{"formula": "tetracalcium phosphate (TetCP)", "xc": "r2SCAN", "bulk modulus K [GPa]": 85}
{"formula": "YRuSi", "sg": "P4/nmm", "xc": "r2SCAN", "bulk modulus K [GPa]": 111}
{"formula": "Na3MoO4", "sg": "Pmn21", "xc": "r2SCAN+U+rVV10", "bulk modulus K [GPa]": 43}
{"formula": "LiPdSn2", "sg": "Fm-3m", "xc": "r2SCAN+rVV10", "bulk modulus K [GPa]": 82}
{"formula": "Zr5Co4Ni", "sg": "P4/mmm", "xc": "r2SCAN", "bulk modulus K [GPa]": 135}
{"formula": "Cu2ZnSiSe2S2", "sg": "Pc", "xc": "r2SCAN", "bulk modulus K [GPa]": 77}
{"formula": "Mg4Ag3Tl", "sg": "P4/mmm", "xc": "r2SCAN", "bulk modulus K [GPa]": 57}
{"formula": "TlYTe4", "sg": "P4/nbm", "xc": "r2SCAN+rVV10", "bulk modulus K [GPa]": 37}